HgTe (P3221) by rev-vdW-DF2 => frequency of the lowest Γ-point optical mode (negative values denote imaginary frequencies) 24.03 cm⁻¹
WMoP2I2 (P-6m2) by PBE+D3(BJ) => enthalpy of formation 0.15 eV/atom
MoRu$_2$Al (Fm$\bar{3}$m) by r2SCAN+rVV10 => incompressibility 268 GPa
Mg$_2$Zn$_3$O$_5$ (Cm) by rigid-ion Morse (force field) => frequency of the lowest Γ-point optical mode (negative values denote imaginary frequencies) 116.8 cm⁻¹
ScInGaN$_3$ (Cm) by LAK => CBM effective mass 0.23 m_0
HfZr$_2$VTe$_8$ (P3m1) by rev-vdW-DF2 => crystallographic density D$_x$ 6.972 g/cm^3, average nearest-neighbor distance 2.851 angstrom, lattice parameter a 3.877 angstrom, c 26.22 angstrom, average distance from the Te site to its 3 nearest neighbors 2.851 angstrom
CaSrZr$_2$O$_6$ (P4/mmm) by GGA-PBEsol => V/N 14.0 Å^3/atom
CuIrAl (Pmmm) by GGA-PBEsol => enthalpy of formation -0.23 eV/atom
Bi2Se3, sheet by PBE+D3(BJ) => ionization potential (IP) 5.94 eV
Hg$_3$Zn$_3$TeS$_2$Se$_3$ (P31m) by Stillinger-Weber (force field) => incompressibility 66 GPa
Rb$_2$CrF$_6$ (Fm$\bar{3}$m), (001) plane strained biaxially by +1% by GGA-PBE => calculated VBM–CBM gap 0.00 eV
Ga$_2$SeTe$_2$, two-dimensional (2D) nanosheet by GGA-PBEsol => enthalpy of formation -0.28 eV/atom